Calculated properties

[DFT-r2SCAN] Ti3CrC in #10: theoretical density = 5.00 g/cm^3, energy above the convex hull of competing phases = 72 meV per atom, E_coh per atom = 5.41 eV per atom, N(E_F) = 0.80 per eV per atom
[optB86b-vdW] Na2Hg2Te3 in #166: theoretical density = 6.38 g/cm^3, energy above the convex hull of competing phases = 37 meV per atom, N(E_F) = 0.02 per eV per atom
[DFT-r2SCAN] Ni3Pd5Ag in #107: theoretical density = 10.82 g/cm^3, energy above the convex hull of competing phases = 25 meV per atom, E_coh per atom = 4.15 eV per atom, N(E_F) = 0.73 per eV per atom
[r²SCAN+rVV10] YTaF8 in #2: theoretical density = 5.56 g/cm^3, energy above the convex hull of competing phases = -15 meV per atom, E_coh per atom = 5.90 eV per atom
[DFT-r2SCAN] Ti2RuOs in #225: theoretical density = 11.06 g/cm^3, energy above the convex hull of competing phases = -3 meV per atom, E_coh per atom = 6.77 eV per atom, N(E_F) = 0.19 per eV per atom
[r²SCAN+rVV10] MgAuO2(NO3) in #2, spin polarisation off: theoretical density = 4.79 g/cm^3, E_coh per atom = 4.01 eV per atom
[r²SCAN+rVV10] AuSn2SiAs3 in #1: theoretical density = 7.10 g/cm^3, energy above the convex hull of competing phases = 43 meV per atom, E_coh per atom = 3.61 eV per atom, N(E_F) = 0.20 per eV per atom
[DFT-r2SCAN] Fe5Pd in F-43m: theoretical density = 8.30 g/cm^3, energy above the convex hull of competing phases = 168 meV per atom, E_coh per atom = 4.45 eV per atom, N(E_F) = 0.79 per eV per atom
[DFT-r2SCAN] Ba4Zr3Sn5O20 in R-3m: theoretical density = 6.51 g/cm^3, E_coh per atom = 5.80 eV per atom
[DFT-r2SCAN] FeGeSi in #64: theoretical density = 6.58 g/cm^3, energy above the convex hull of competing phases = 167 meV per atom, E_coh per atom = 4.42 eV per atom
[r²SCAN+rVV10] Al3Si4Sb3 in #44: theoretical density = 3.68 g/cm^3, energy above the convex hull of competing phases = 105 meV per atom, E_coh per atom = 3.93 eV per atom
[r²SCAN+rVV10] HfNb2O7 in #62: theoretical density = 6.46 g/cm^3, energy above the convex hull of competing phases = 24 meV per atom, E_coh per atom = 7.20 eV per atom
[DFT-PBEsol] Ta6Co6Si in #166: theoretical density = 14.12 g/cm^3, N(E_F) = 0.83 per eV per atom
[r²SCAN+rVV10] Zn3O2S in #26: theoretical density = 5.20 g/cm^3, energy above the convex hull of competing phases = 63 meV per atom, E_coh per atom = 3.68 eV per atom
[DFT-r2SCAN] LiCa6Ni5N6 in #47: theoretical density = 3.89 g/cm^3, energy above the convex hull of competing phases = 0 meV per atom, E_coh per atom = 4.44 eV per atom, N(E_F) = 0.13 per eV per atom
[r²SCAN+rVV10] Ru2InSb5 in #4: theoretical density = 7.91 g/cm^3, energy above the convex hull of competing phases = 50 meV per atom, E_coh per atom = 3.97 eV per atom, N(E_F) = 0.08 per eV per atom
[rev-vdW-DF2] Lu2Pd3S6 in #229: theoretical density = 5.04 g/cm^3, energy above the convex hull of competing phases = 93 meV per atom
[DFT-r2SCAN] SrCuS2O6 in #2: theoretical density = 3.78 g/cm^3, energy above the convex hull of competing phases = 50 meV per atom, E_coh per atom = 4.66 eV per atom
[DFT-HSE06] Ba3Re2O9 in #166: theoretical density = 7.83 g/cm^3
[r²SCAN+rVV10] PNSe in #160, spin polarisation off: theoretical density = 3.45 g/cm^3, E_coh per atom = 3.84 eV per atom
[r²SCAN+rVV10] TiSiOF6 in #4: theoretical density = 3.06 g/cm^3, energy above the convex hull of competing phases = 5 meV per atom, E_coh per atom = 5.48 eV per atom
[r²SCAN+rVV10] AlSnTaO6 in #30: theoretical density = 7.34 g/cm^3, energy above the convex hull of competing phases = 42 meV per atom, E_coh per atom = 6.41 eV per atom
[DFT-r2SCAN] Mn8Ni6ZnGaSb8 in #216: theoretical density = 7.22 g/cm^3, energy above the convex hull of competing phases = 77 meV per atom, E_coh per atom = 3.53 eV per atom, N(E_F) = 0.19 per eV per atom
[DFT-r2SCAN] BaSn2AsN in Pna21: theoretical density = 5.51 g/cm^3, energy above the convex hull of competing phases = 66 meV per atom, E_coh per atom = 3.74 eV per atom
[r²SCAN+U] SrCu2PdO4 in #40: theoretical density = 6.80 g/cm^3, energy above the convex hull of competing phases = 31 meV per atom
[DFT-r2SCAN] YHf3N3 in #214: theoretical density = 11.22 g/cm^3, energy above the convex hull of competing phases = 93 meV per atom, E_coh per atom = 6.99 eV per atom, N(E_F) = 0.44 per eV per atom
[r²SCAN+rVV10] Bi2IrO7 in #7: theoretical density = 9.56 g/cm^3, energy above the convex hull of competing phases = 119 meV per atom, E_coh per atom = 4.17 eV per atom
[DFT-r2SCAN] V2CuSn in #12: theoretical density = 7.67 g/cm^3, energy above the convex hull of competing phases = 59 meV per atom, E_coh per atom = 4.19 eV per atom, N(E_F) = 0.05 per eV per atom
[r²SCAN+rVV10] Ga2Sn2O6(N2O2) in #58: theoretical density = 4.81 g/cm^3, energy above the convex hull of competing phases = 257 meV per atom, E_coh per atom = 4.62 eV per atom
[DFT-r2SCAN] VWSn2 in #65: theoretical density = 9.54 g/cm^3, energy above the convex hull of competing phases = 205 meV per atom, E_coh per atom = 4.66 eV per atom, N(E_F) = 0.46 per eV per atom
[DFT-r2SCAN] Sc2Ga3N5 in Pm: theoretical density = 5.04 g/cm^3, energy above the convex hull of competing phases = 189 meV per atom, E_coh per atom = 5.13 eV per atom
[DFT-r2SCAN] YGeO3 in #11, spin polarisation off: theoretical density = 4.85 g/cm^3, E_coh per atom = 6.07 eV per atom